Simulation summary

Crystal  Space group  Functional  Remark  Mixing energy relative to KNbO3 and KTaO3 in the Amm2 structure [meV per atom]
K2TaNbO6  No. 44  LDA  doubtful: it includes the strain energy of another functional's geometry  1.248